First-principles data

clean (0001) facet of α-phase Al2O3, ordered monolayer of the sulfonic acid C8H18O3S (R-SO3H → RSO3* + H*, R = octyl, H* on a surface anion), surface density 5.11 molecules per nm², 1 in each cell
functional: optB88-vdW on rev-vdW-DF2 geometries
remark: not checked against measurements
energy change per molecule on reaction of the gas with the uncoated surface (negative if energy is released): -3.43 eV

bare W(110), ordered monolayer of the sulfonic acid C8H18O3S (R-SO3H → RSO3* + ½ H2, R = octyl), 4.72 molecules per nm², 1 per cell
functional: r2SCAN+rVV10 on rev-vdW-DF2 geometries
remark: not checked against measurements
energy change per molecule on reaction of the gas with the uncoated surface (negative if energy is released): -3.36 eV
work function Φ of the uncoated substrate: 5.02 eV

uncoated TiN(100) substrate, ordered monolayer of the phosphonic acid C4H11O3P (R-PO(OH)2 → RPO3H* + ½ H2, R = butyl), surface density 3.2 molecules per nm², 2 in each cell
functional: BEEF-vdW on rev-vdW-DF2 geometries
remark: not checked against measurements
energy change per molecule on reaction of the gas with the uncoated surface (negative if energy is released): -2.89 eV
work function Φ of the uncoated substrate: 3.15 eV

bare Cu(111), ordered monolayer of the thiol C6HF5S (R-SH → RS* + ½ H2, R = pentafluorophenyl), 2.6 molecules per nm², 1 per cell
functional: rev-vdW-DF2
remark: not checked against measurements; without the metal adatoms that real thiolates bind
energy change per molecule on reaction of the gas with the uncoated surface (negative if energy is released): -1.31 eV
reaction energy per unit area relative to the uncoated surface and gas-phase molecules (negative = favorable): -3.4 eV/nm²

bare Ta(110), ordered monolayer of the phosphonic acid C6H7O3P (R-PO(OH)2 → RPO3H* + ½ H2, R = phenyl), 4.35 molecules per nm², 2 per cell
functional: rev-vdW-DF2
remark: not checked against measurements
energy change per molecule on reaction of the gas with the uncoated surface (negative if energy is released): -3.30 eV
reaction energy per unit area relative to the uncoated surface and gas-phase molecules (negative = favorable): -14.3 eV/nm²
work function Φ of the uncoated substrate: 4.98 eV

bare Mo(110), ordered monolayer of the carboxylic acid C5H10O2 (R-COOH → RCOO* + ½ H2, R = butyl), 4.77 molecules per nm², 1 per cell
functional: rev-vdW-DF2
remark: not checked against measurements; a carboxylate has bent over, and binds through its carbon too
energy change per molecule on reaction of the gas with the uncoated surface (negative if energy is released): -2.55 eV
reaction energy per unit area relative to the uncoated surface and gas-phase molecules (negative = favorable): -12.1 eV/nm²

bare monoclinic ZrO2(-111), ordered monolayer of the phosphonic acid C10H6F17O3P (R-PO(OH)2 → RPO3H* + H*, R = 1H,1H,2H,2H-perfluorodecyl, H* on a surface anion), 3.38 molecules per nm², 3 per cell
functional: rev-vdW-DF2
remark: not checked against measurements; protons moved, so the layer isn't quite the equation's product
energy change per molecule on reaction of the gas with the uncoated surface (negative if energy is released): -3.53 eV
reaction energy per unit area relative to the uncoated surface and gas-phase molecules (negative = favorable): -11.9 eV/nm²

bare (0001)-oriented ruthenium surface, ordered monolayer of the alkyne C6H10 (R-C≡CH → RCC* + ½ H2, R = butyl), surface density 3.97 molecules per nm², 1 in each cell
functional: rev-vdW-DF2
remark: not checked against measurements
energy change per molecule on reaction of the gas with the uncoated surface (negative if energy is released): -2.82 eV
reaction energy per unit area relative to the uncoated surface and gas-phase molecules (negative = favorable): -11.2 eV/nm²
work function Φ of the uncoated substrate: 5.34 eV

(001) face of bare monoclinic WO3, ordered monolayer of the phosphonic acid C4H11O3P (R-PO(OH)2 → RPO3H* + H*, R = butyl, H* on a surface anion), surface density 3.69 molecules per nm², 2 in each cell
functional: r2SCAN+rVV10 on rev-vdW-DF2 geometries
remark: not checked against measurements; protons moved, so the layer isn't quite the equation's product
energy change per molecule on reaction of the gas with the uncoated surface (negative if energy is released): -2.33 eV

bare Ag(111), ordered monolayer of the thiol C6H6S (R-SH → RS* + ½ H2, R = phenyl), 3.97 molecules per nm², 2 per cell
functional: rev-vdW-DF2
remark: not checked against measurements; without the metal adatoms that real thiolates bind
energy change per molecule on reaction of the gas with the uncoated surface (negative if energy is released): -0.98 eV
reaction energy per unit area relative to the uncoated surface and gas-phase molecules (negative = favorable): -3.9 eV/nm²

(001) face of bare monoclinic HfO2, ordered monolayer of the phosphonic acid C12H27O3P (R-PO(OH)2 → RPO3H* + H*, R = dodecyl, H* on a surface anion), surface density 3.79 molecules per nm², 1 in each cell
functional: r2SCAN+rVV10 on rev-vdW-DF2 geometries
remark: not checked against measurements; includes a rearrangement of the surface
energy change per molecule on reaction of the gas with the uncoated surface (negative if energy is released): -4.75 eV

bare Cu2O(111), ordered monolayer of the carboxylic acid C12H24O2 (R-COOH → RCOO* + H*, R = undecyl, H* on a surface anion), 3.23 molecules per nm², 1 per cell
functional: optB88-vdW on rev-vdW-DF2 geometries
remark: not checked against measurements; a non-stoichiometric surface may be more stable; protons moved, so the layer isn't quite the equation's product; includes a rearrangement of the surface
energy change per molecule on reaction of the gas with the uncoated surface (negative if energy is released): -2.75 eV

α-SiO2(0001) (quartz) bearing 9.7 geminal Si-OH groups per nm², ordered monolayer of the aminosilane C12H29NSi (O-H* + R-SiMe2(NMe2) → O-SiMe2R* + HNMe2, R = octyl), surface density 3.25 molecules per nm², 2 in each cell
functional: optB88-vdW on rev-vdW-DF2 geometries
remark: not checked against measurements
energy change per molecule on reaction of the gas with the uncoated surface (negative if energy is released): -1.07 eV

4H-SiC(0001), with one OH on each top Si atom, ordered monolayer of the aminosilane C22H49NSi (O-H* + R-SiMe2(NMe2) → O-SiMe2R* + HNMe2, R = octadecyl), surface density 3.05 molecules per nm², 1 in each cell
functional: BEEF-vdW on rev-vdW-DF2 geometries
remark: not checked against measurements; on the hexagonally stacked one of this polytype's two terraces
energy change per molecule on reaction of the gas with the uncoated surface (negative if energy is released): -1.00 eV

bare (101)-oriented anatase TiO2 substrate, ordered monolayer of the sulfonic acid C12H26O3S (R-SO3H → RSO3* + H*, R = dodecyl, H* on a surface anion), surface density 2.58 molecules per nm², 1 in each cell
functional: rev-vdW-DF2
remark: not checked against measurements
energy change per molecule on reaction of the gas with the uncoated surface (negative if energy is released): -2.75 eV
reaction energy per unit area relative to the uncoated surface and gas-phase molecules (negative = favorable): -7.1 eV/nm²

bare Co(0001), ordered monolayer of the carboxylic acid C3H6O2 (R-COOH → RCOO* + ½ H2, R = ethyl), 5.44 molecules per nm², 2 per cell
functional: BEEF-vdW on rev-vdW-DF2 geometries
remark: not checked against measurements
energy change per molecule on reaction of the gas with the uncoated surface (negative if energy is released): -0.72 eV
work function Φ of the uncoated substrate: 5.14 eV